vacant N site near the boundary between SiO2 and GaN(1-100) (3.4 Å inside the GaN layer from interface no. 2, 4-fold Ga coordination) was studied in HSE06 (remark: one site in one model; a metastable level; this method missed its lab check), where its E(+3/+2) − E_V, with E_V of GaN equals 0.63 eV, its distance below the GaN CBM of the Fermi level at which charge states +3 and +2 have equal formation energy equals 2.59 eV, its defect level (+3/+2) above E_V of a-SiO2 equals 1.90 eV, its conduction band minimum of amorphous SiO2 minus the (+3/+2) charge transition level equals 5.58 eV, its E(+2/+1) − E_V, with E_V of GaN equals 0.49 eV and its distance below the GaN CBM of the Fermi level at which charge states +2 and +1 have equal formation energy equals 2.72 eV. Within HSE06, a Ga vacancy near the interface of Al2O3 on GaN(0001) (d = 1.6 Å from interface 2 into GaN, (000-1) N-face of GaN abutting Al2O3, NN: 4 N) (remark: one site in one model; the defect moves or rebonds away from this site; this method missed its lab check) is found to have an E(+3/+2) − E_V, with E_V of GaN of 1.04 eV, a distance below the GaN CBM of the Fermi level at which charge states +3 and +2 have equal formation energy of 2.17 eV, a defect level (+3/+2) above E_V of a-Al2O3 of 2.50 eV, a conduction band minimum of amorphous Al2O3 minus the (+3/+2) charge transition level of 2.94 eV, an E(+2/-1) − E_V, with E_V of GaN of 1.47 eV and a distance below the GaN CBM of the Fermi level at which charge states +2 and -1 have equal formation energy of 1.74 eV. an N vacancy near the interface of Si3N4 on polar GaN surfaces (interface 1 between GaN (Ga face, (0001)) and amorphous Si3N4, 5.5 Å into the Si3N4, 3 Si nearest neighbours) was studied in TASK (remark: one site in one model; includes a wider rearrangement of the stack; the defect moves or rebonds away from this site; not converged with the cell's size; the same calculation in HSE06 missed its lab check), where its E(+1/-1) − E_V, with E_V of GaN equals 2.20 eV.